{"compound": "PbNi2Nd4Sb3", "space_group": "#25", "system": "(001)-oriented surface", "method": "RPBE", "Ead of H using RPBE [eV]": -0.22}
{"compound": "Au2Np", "space_group": "#191", "system": "(10-11)-oriented surface", "method": "RPBE", "Ead of H using RPBE [eV]": 0.02, "RPBE adsorption energy of CO [eV]": -0.54, "RPBE-calculated ΔE_ads(H) − ΔE_ads(CO) [eV]": 0.56}
{"compound": "Fe2P-type Pd2Si", "system": "(11-21)-oriented surface", "method": "RPBE", "Ead of H using RPBE [eV]": -0.22, "Ead of S using RPBE [eV]": -0.74, "RPBE adsorption energy difference E_ads(H) − E_ads(S) [eV]": 0.52}
{"compound": "SrSi", "space_group": "#62", "system": "(101)-oriented surface", "method": "RPBE", "Ead of H using RPBE [eV]": -0.71, "Ead of O using RPBE [eV]": -1.75, "RPBE adsorption energy difference E_ads(H) − E_ads(O) [eV]": 1.04}
{"compound": "Cu3CdZnIn", "space_group": "Pmma", "system": "(001) surface", "method": "RPBE", "Ead of H using RPBE [eV]": -0.08, "RPBE adsorption energy of CH3 [eV]": 1.15, "RPBE-calculated ΔE_ads(H) − ΔE_ads(CH3) [eV]": -1.23}
{"compound": "PdP2", "space_group": "#15", "system": "(010)-oriented surface", "method": "RPBE", "Ead of H using RPBE [eV]": -0.33, "Ead of S using RPBE [eV]": -0.29, "RPBE adsorption energy difference E_ads(H) − E_ads(S) [eV]": -0.04}
{"compound": "TiGeSb", "space_group": "#62", "system": "(101)-oriented surface", "method": "RPBE", "Ead of H using RPBE [eV]": -0.20, "RPBE adsorption energy of CH3 [eV]": 0.72, "RPBE-calculated ΔE_ads(H) − ΔE_ads(CH3) [eV]": -0.92}
{"compound": "Ni2CaGe2", "space_group": "#139", "system": "(001)-oriented surface", "method": "RPBE", "Ead of H using RPBE [eV]": -0.06, "Ead of N using RPBE [eV]": 0.17, "RPBE adsorption energy difference E_ads(H) − E_ads(N) [eV]": -0.22}
{"compound": "Ac2SbTe", "space_group": "#141", "system": "(001)-oriented surface", "method": "RPBE", "Ead of H using RPBE [eV]": 0.26, "RPBE adsorption energy of CO [eV]": -0.41, "RPBE-calculated ΔE_ads(H) − ΔE_ads(CO) [eV]": 0.67}
{"compound": "LaIrSb", "space_group": "Pnma", "system": "(101) surface", "method": "RPBE", "Ead of H using RPBE [eV]": -0.46, "RPBE adsorption energy of CH3 [eV]": 0.82, "RPBE-calculated ΔE_ads(H) − ΔE_ads(CH3) [eV]": -1.28}
{"compound": "Ni2LaGe2", "space_group": "#139", "system": "(103)-oriented surface", "method": "RPBE", "Ead of H using RPBE [eV]": 0.00, "Ead of N using RPBE [eV]": -0.14, "RPBE adsorption energy difference E_ads(H) − E_ads(N) [eV]": 0.13}
{"compound": "anticotunnite Mg2Si", "system": "(100)-oriented surface", "method": "RPBE", "Ead of H using RPBE [eV]": 0.19}
{"compound": "GaZnRh", "space_group": "#62", "system": "(013)-oriented surface", "method": "RPBE", "Ead of H using RPBE [eV]": -0.07}
{"compound": "Al4UTh", "space_group": "#216", "system": "(111)-oriented surface", "method": "RPBE", "Ead of H using RPBE [eV]": -0.32}
{"compound": "YCoGaGe2", "space_group": "I4mm", "system": "(100) surface", "method": "RPBE", "Ead of H using RPBE [eV]": -0.31}
{"compound": "Ni2TlS2", "space_group": "#139", "system": "(001)-oriented surface", "method": "RPBE", "Ead of H using RPBE [eV]": 0.74, "RPBE adsorption energy of CO [eV]": -0.02, "RPBE-calculated ΔE_ads(H) − ΔE_ads(CO) [eV]": 0.75}